crystal; system; method; minimum Pd–Se interatomic distance in charge state +1 [angstrom]; off-center distance of the Pd dopant, charge state +1 [angstrom]; minimum Pd–Se interatomic distance in charge state 0 [angstrom]; off-center distance of the Pd dopant, charge state 0 [angstrom]; minimum Pd–Se interatomic distance in charge state -1 [angstrom]; off-center distance of the Pd dopant, charge state -1 [angstrom]
2H-WSe2; tungsten-site palladium (PdW); DD-RSH-CAM; 2.42; 0.53; 2.41; 0.58; 2.41; 0.61